Calculated properties

homogeneous gas reaction in which CuI and SiCl$_{4}$ swap ligands to yield CuCl and SiCl$_{3}$I | CCSD(T)//ωB97X-D3(BJ) (remark: not checked against measurements; the saddle lies below the separated products; its basis overbinds saddles with such heavy atoms, so the barrier is probably too low) | enthalpy barrier at 298 K with respect to the free reactants on the singlet potential energy surface 29.6 kJ mol⁻¹